Ba₄NiPt₇P₁₂ (P1̄) by WC (remark: doubtful: it includes the strain energy of another functional's geometry) → mixing enthalpy with respect to P21/c BaPt₂P₃ and P21/c BaNi₂P₃ 12.44 meV atom⁻¹